Simulation summary

Q: What does DFT (r2SCAN) give for SrTiO3 in P21/m?
A: The shortest distance from Ti to its first shell of neighbours is 1.753 Å and the longest distance from Ti to its first shell of neighbours is 2.012 Å.